DFT results

formula & symmetry & case & theory & remark & result & measured \\
\hline
rock salt gadolinium monosulfide(1 1 0) surface & - & 3.9 Å thin film & DFT (r2SCAN) & not the ground state; doubtful: it includes the strain energy of another functional's geometry & surface formation energy 1.10 J/m² & - \\
hexagonal Y₄P₂S₃ & No. 187 & F on the S site, on 1 of 9 sublattice sites & DFT (LDA) & - & substitution energy -2.79 eV & - \\
rhombohedral perovskite lanthanum aluminum oxide & - & - & DFT-PBEsol & - & calculated band gap 3.88 eV & band gap = 5.6 eV (perovskite) \\
monoclinic Cd₂Sn₂As₃P & No. 5 & - & DFT-PBE & - & polycrystalline shear modulus in the Voigt-Reuss-Hill approximation 23.93 GPa; Young's modulus (Voigt–Reuss–Hill average) 61.83 GPa; highest zone-center phonon frequency of the computed cell 299.6 1/cm; formation energy referenced to the I4̄2d phases of CdSnAs₂ and CdSnP₂ 2.213 meV atom⁻¹; polycrystalline Poisson's ratio ν (Hill average) 0.292; longitudinal sound speed in the polycrystalline material 3.949 km/s & - \\
orthorhombic TiSi (titanium monosilicide) & No. 65 & - & revPBE & - & N(E) within ~0.2 eV of EF 0.594 states/eV per atom & - \\
orthorhombic molybdenum digermanide(0 0 1) surface & - & 17.1 Å thin film & rev-vdW-DF2 & - & WF 4.13 eV & - \\
monoclinic CsGeBr₂Cl(0 1 0) surface & No. 8 & 8.0 Å thin film & rSCAN & - & valence band maximum below the vacuum level 6.21 eV & - \\
tetragonal BaNi₂As₂(1 0 0) surface & - & 8.2 Å thin film & SevenNet-0 (machine-learned potential) & - & surface formation energy 0.57 J/m² & - \\